Calculated properties

Calculations on ZnLi2Ge in #216 (r2SCAN-optimized structure) with QSGW with the vertex yield a computed band gap of 0.4 eV.